Simulation summary

chalcopyrite-type LiPN2 was studied in r2SCAN, where its ΔE_f equals -1.0 eV per atom.

PbCaTeO6 (space group P4_2nm, No. 102) was studied in r2SCAN+rVV10, where its volumetric mass density equals 6.58 g cm⁻³ and its atomisation energy per atom equals 4.42 eV per atom.